Relaxed structures from a DFT study of these cases:
- perovskite BaZrO3 with 2 Sn for Zr in 8 formula units; one quasi-random cell, stress-free
- perovskite BaSnO3; stress-free

They can include metastable forms, forms that only their symmetry keeps from distorting, and reference structures, such as a clean host or a free molecule. Many lattices were held, and may come from another functional. Learned potentials proposed many of the starting structures, and made any amorphous part.

A crystal, started in the perovskite structure (Ba4SnZr3O12), relaxed in PBEsol with the lattice free:
{"group": "Cmcm", "cell": {"a": 11.763, "b": 11.779, "c": 8.339}, "sites": [["Ba", "4c", 0, 0.2516, 0.25], ["Ba", "4c", 0, 0.2521, 0.75], ["Ba", "8g", 0.2488, 0.5, 0.25], ["O", "4c", 0, 0.0167, 0.75], ["O", "4c", 0, 0.4904, 0.25], ["O", "8g", 0.2458, 0.2376, 0.75], ["O", "16h", 0.1243, 0.3756, 0.5086], ["O", "16h", 0.1253, 0.1251, 0.0168], ["Sn", "4b", 0, 0.5, 0], ["Zr", "4a", 0, 0, 0], ["Zr", "8d", 0.25, 0.25, 0]]}

A crystal, started in the perovskite structure (Ba4SnZr3O12), relaxed in r2SCAN+rVV10 with the lattice free:
{"group": "P4/mmm", "cell": {"a": 8.344, "c": 4.185}, "sites": [["Ba", "4j", 0.2484, 0.2484, 0], ["O", "1a", 0, 0, 0], ["O", "1c", 0.5, 0.5, 0], ["O", "2f", 0, 0.5, 0], ["O", "4m", 0, 0.2477, 0.5], ["O", "4o", 0.2495, 0.5, 0.5], ["Sn", "1b", 0, 0, 0.5], ["Zr", "1d", 0.5, 0.5, 0.5], ["Zr", "2e", 0, 0.5, 0.5]]}

A crystal, started in the perovskite structure (Ba4SnZr3O12), relaxed in LDA with the lattice free:
{"group": "Cmcm", "cell": {"a": 11.668, "b": 11.692, "c": 8.269}, "sites": [["Ba", "4c", 0, 0.2519, 0.25], ["Ba", "4c", 0, 0.2527, 0.75], ["Ba", "8g", 0.2487, 0.5, 0.75], ["O", "4c", 0, 0.0201, 0.75], ["O", "4c", 0, 0.4898, 0.25], ["O", "8g", 0.2444, 0.2355, 0.75], ["O", "16h", 0.1242, 0.3757, 0.5092], ["O", "16h", 0.1253, 0.125, 0.0205], ["Sn", "4b", 0, 0.5, 0], ["Zr", "4a", 0, 0, 0], ["Zr", "8d", 0.25, 0.25, 0]]}
